{"formula": "the reaction SiH2I2* → SiH2I* + I* on Si-terminated C54-TiSi2(111) precovered with 10.3 CH3 per nm²", "case": "1.36 nm² cell", "xc": "harmonic transition-state theory on rev-vdW-DF2", "remark": "this method missed its lab check on clean surfaces' barriers; the layer has a lower arrangement that the search missed; the surface itself rearranges; counts from the reactant's rearranged layer; may include a further rebuilding of the surface; the barrier may be too low, as DFT didn't follow the whole path", "log10 of the reaction probability per collision from the gas (300 °C, if the layer doesn't block it)": -14.6}
{"formula": "OH-terminated SiO2(101) (α-cristobalite, single silanols, 4.9 OH nm⁻²)", "case": "etch step (*O)3Si(CH3) + CF3(g) → (*O)3Si(CH2•) + CHF3(g) (CF3• taking H), periodic slab with a lateral area of 1.63 nm²", "xc": "HSE06-D3(BJ)//r²SCAN+rVV10", "lowest unoccupied level of the slab (after the step, with any gaseous product gone, relative to vacuum) [eV]": -2.90}
{"formula": "perovskite BaZrO3 with 1 Zr vacancy and 2 O vacancies in 8 formula units", "case": "lowest arrangement found, stress-free, space group Pm", "xc": "DD-PBE0 on r²SCAN+rVV10 geometries", "remark": "not checked against measurements", "theoretical band gap [eV]": 4.58}
{"formula": "Ge(111), with one Cl on each top Ge atom", "case": "etch step (*Ge)3GeCl + F(g) → (*Ge)2GeClF + *Ge• (F• breaking the Ge-Ge back bond), 1.25 nm² cell", "xc": "HSE06-D3(BJ)//r²SCAN+rVV10", "remark": "not checked against measurements; its electronic state is in doubt", "reaction energy (from the separated reactants to the product) [eV]": -1.97}
{"formula": "RuAl (CsCl prototype), Σ5 (210)[001] symmetric tilt GB, Ni on Ru site", "case": "solute at the Ru site with the most free volume, 1 atom per 1.19 nm²", "xc": "r²SCAN", "remark": "not checked against measurements", "segregation energy from a substitutional site in bulk RuAl (negative if bound) [eV]": 0.35}
{"formula": "silicon (100)-(2×1) with coadsorbed OH and H (one of each per dimer, non-alternating along the row) after replacement of OH with fluorine to a coverage of 0.8 × 10¹⁴ atoms/cm²", "case": "recoil ejection of SiF from the surface, single 8.701 eV recoil event, entire SiF fragment knocked perpendicularly away from the surface, initially held by 3 Si–Si bonds with its Si atom 2.11 Å lower than the highest atom, lateral cell area 1.18 nm², 0 K", "xc": "r²SCAN molecular dynamics", "largest displacement in the slab (as the SiF comes clear) [Å]": 1.01}
{"formula": "a-InGaZnO4 with 6.9 surface OH sites per nm²", "case": "those unreacted O-H bonds that were held in place (6 per cell) around the step O-H* + Si2Cl6 → O-Si(SiCl3)Cl2* + HCl (SiCl3 = trichlorosilyl), lateral cell size 1.2 nm²", "xc": "finite-field PBEsol", "remark": "not checked against measurements; one small patch, and a learned potential made the glass; each bond is taken as a local mode", "summed infrared intensity of their stretches (before the step, field normal to the surface) [km/mol]": 85}
{"formula": "hexagonal lanthana", "case": "antimony incorporated on the lanthanum sublattice, charge -1, spin 1/2, about Cs symmetry, nucleus: La with 7 O at 2.33 to 2.79 Å, 3.93 Å from the atom with the most spin", "xc": "PBEsol on HSE06 geometries", "remark": "this charge is never the stable one", "net spin on the atom (in its Voronoi cell) [electrons]": 0.005}
{"formula": "hydroxylated α-Al2O3(0001), with 15.3 bridging OH per nm²", "case": "C atom (in C2H6Ga; bonded to 3 H and Ga; one of 2 alike) of the adsorbed product of the step O-H* + GaMe3 → O-GaMe2* + CH4, coverage 0.73 per nm²", "xc": "HSE06 ΔSCF on r²SCAN+rVV10 geometries", "remark": "not checked against measurements; the product may have lower forms", "core-level C 1s binding-energy shift (relative to C bonded to 3 H and Ga in gaseous GaMe3) [eV]": -1.99}
{"formula": "h-boron nitride", "sg": "P63/mmc", "case": "beryllium incorporated on the boron sublattice, net magnetization 1 μB (q = 0), 0 μB (q = -1)", "xc": "HISS", "remark": "such values missed their lab check", "relaxation energy (charge 0, from the geometry of charge -1) [eV]": 0.48, "Huang Rhys factor (charge 0, from the geometry of charge -1)": 3.7, "effective phonon energy (charge 0, along the 0/-1 configuration coordinate) [meV]": 119, "relaxation energy (charge -1, from the geometry of charge 0) [eV]": 0.57, "Huang Rhys factor (charge -1, from the geometry of charge 0)": 4.0, "effective phonon energy (charge -1, along the 0/-1 configuration coordinate) [meV]": 134}
{"formula": "SrTiO3(001) (tetragonal phase, TiO2 termination, no adsorbates)", "case": "etch step CHF3(g) → CHF2 (on 1 O and 1 Ti) + F (on 1 Ti) (CHF3 breaking its C-F bond), lateral cell area of 1.21 nm²", "xc": "r²SCAN+rVV10", "remark": "not checked against measurements", "activation barrier (from the adsorbed state) [eV]": 1.38, "transition-state energy (relative to the separated reactants) [eV]": 0.74, "reverse barrier [eV]": 3.11, "overall barrier (largest rise from any state to a later one) [eV]": 1.38}
{"formula": "solid FePb2(hfac)6", "case": "molecular crystal, space group P-1, 1 formula unit per primitive cell, one ordered component of a disordered crystal", "xc": "rev-vdW-DF2", "remark": "this method missed its lab check on differences between like compounds", "change in zero-point energy on sublimation [kJ/mol]": -3.2}
{"formula": "the reaction Ir(hfac)(CO)2* + H* → Ir(CO)2* + Hhfac* on Ir(100)", "case": "Hhfac: hexafluoroacetylacetone (enol), hfac: hexafluoroacetylacetonate", "xc": "rev-vdW-DF2", "remark": "the saddle is only one stage's, and another may be higher; the barrier may be too low, as DFT didn't follow the whole path; DFT didn't follow the whole path", "Ir-O distance in the transition state (breaking bond) [Å]": 3.22, "O-H distance in the transition state (forming bond) [Å]": 0.98, "magnitude of the transition state's imaginary frequency (rigid slab) [cm-1]": 16, "net Bader charge on the adsorbate in the transition state [e]": -0.68, "zero-point correction to the forward barrier [eV]": 0.09}
{"formula": "amorphous Ga-Zn oxide (Ga:Zn = 5:1)", "case": "Ga atom (bonded to 4 O at 1.83 to 1.86 Å) (the higher in coupling of 2 such), defect-free, quenched sample 6", "xc": "HSE06 on r²SCAN geometries", "remark": "such values missed their lab check; a learned potential made the glass", "quadrupole coupling C_Q of ⁷¹Ga [MHz]": 11.8}
{"formula": "gaseous TiMeF3", "case": "name: trifluoro(methyl)titanium", "xc": "G0W0@ωB97X-D3(BJ)//ωB97X-D3(BJ)", "remark": "not checked against measurements", "binding energy of occupied level 1 (counted from the highest, with levels of like energy grouped) [eV]": 11.3, "binding energy of occupied level 2 (counted from the highest, with levels of like energy grouped) [eV]": 14.7, "binding energy of occupied level 3 (counted from the highest, with levels of like energy grouped) [eV]": 15.0, "binding energy of occupied level 4 (counted from the highest, with levels of like energy grouped) [eV]": 15.4, "binding energy of occupied level 5 (counted from the highest, with levels of like energy grouped) [eV]": 15.5, "binding energy of occupied level 6 (counted from the highest, with levels of like energy grouped) [eV]": 15.9}
{"formula": "amorphous In-Ga-Zn oxide (In:Ga:Zn = 5:1:6)", "case": "In atom (bonded to 5 O at 2.07 to 2.14 Å), defect-free, quenched sample 5", "xc": "HSE06 on r²SCAN geometries", "remark": "such values missed their lab check, which had only other elements; a learned potential made the glass", "quadrupole coupling C_Q of ¹¹⁵In [MHz]": 170}
{"formula": "hexagonal Al3Ir", "sg": "P63/mmc", "case": "isolated 1.07 nm thick (11-20) slab, 5-layer slab", "xc": "RPBE on rescaled r²SCAN geometries", "density of states at the Fermi level [states/(eV atom)]": 0.241}
{"formula": "HfF4(100) carrying one additional HfF4 formula unit", "case": "reaction Hf* + 4 F* + 3 Si(CH3)3(OCH3)(g) → HfF(OCH3)3(g) + 3 SiF(CH3)3(g) at the added Hf atom (originally bonded to 6 F), lateral cell area of 1.52 nm²", "xc": "HSE06-D3(BJ)//r²SCAN+rVV10", "remark": "r2SCAN+rVV10 missed its lab check on which materials etch", "overall reaction energy per atom removed [eV]": 1.35}
{"formula": "C", "sg": "Fd-3m", "case": "Ge on C's site next to Mg on C's site, charge +1, spin 1/2, about Cs symmetry, nucleus: C with 4 C at 1.52 to 1.55 Å, 2.31 Å from the atom with the most spin, mean of 2 alike", "xc": "HSE06", "principal ¹³C hyperfine value (smallest in size) [MHz]": 12.9, "principal ¹³C hyperfine value (middle in size) [MHz]": 13.1, "principal ¹³C hyperfine value (largest in size) [MHz]": 28.7, "core-polarization part of the isotropic ¹³C hyperfine coupling [MHz]": -5.23}
{"formula": "zinc-blende GeSi", "sg": "F-43m", "case": "Cd on Si's site, ordered model, charge -2", "xc": "r²SCAN + T-matrix", "remark": "not checked against measurements; the real, disordered material conducts heat much less well", "lowest resonant phonon-scattering frequency (sharp or broad, from the scattering phase shifts) [THz]": 1.8}
{"formula": "tetragonal molybdenum disilicide", "sg": "I4/mmm", "case": "chlorine diffusing interstitially, Cl kick-out mechanism on the Si sublattice, rate-limiting saddle for three-dimensional diffusion, 4 Si and 2 Mo around Cl, host Si relaxed off-site", "xc": "r²SCAN", "remark": "rough, from a coarse k-mesh", "relaxation volume [Å³]": 26.2}
{"formula": "inverse spinel zinc orthostannate", "sg": "P4122", "case": "beryllium incorporated on the tin sublattice", "xc": "r²SCAN", "unpaired electrons (charge +2)": 0.0, "unpaired electrons (charge +1)": 1, "unpaired electrons (charge 0)": 0.0, "unpaired electrons (charge -1)": 1, "unpaired electrons (charge -2)": 0.0}
{"formula": "cubic GaAl3P4", "sg": "P-43m", "case": "lithium incorporated on the aluminum sublattice, chemically ordered alloy", "xc": "HSE06", "highest stable charge [e]": 4, "lowest stable charge [e]": -2}
{"formula": "hydroxylated monoclinic HfO2(-111), with 2.3 terminal OH and 2.3 bridging OH per nm²", "case": "band of the Hf-O stretch of O bonded to Hf and Si (mixed with the bend of SiH bonded to Hf and two O; the lower in wavenumber of 2 such; one mode per cell) at the reacting site after the step O-H* + SiH3(NSi2H6) → O-SiH3* + disilazane, 1.3 nm² cell", "xc": "rev-vdW-DF2", "remark": "such values missed their lab check in r2SCAN+rVV10; the product may have lower forms; less sure, as it couples to atoms that were held", "harmonic wavenumber [cm-1]": 426}